1. bare rutile TiO2(110), ordered monolayer of the thiol C10H5F17S (R-SH → RS* + H*, R = 1H,1H,2H,2H-perfluorodecyl, H* on a surface anion), 3.49 molecules per nm², 2 per cell: rev-vdW-DF2 (remark: sensitive to the slab's thickness; protons moved, so the layer isn't quite the equation's product) number of gauche bonds in the tails 0 per cell, mean number of bonds to the surface 1 per molecule, mean bond length from the molecule's S to the surface's Ti 2.60 Å
2. bare GaN(10-10) surface, ordered monolayer of the phosphonic acid C12H27O3P (R-PO(OH)2 → RPO3H* + H*, R = dodecyl, H* on a surface anion), 4.06 molecules per nm², 2 per cell: rev-vdW-DF2 (remark: protons moved, so the layer isn't quite the equation's product) number of gauche bonds in the tails 0 per cell, mean number of bonds to the surface 1.5 per molecule, mean bond length from the molecule's O to the surface's Ga 1.86 Å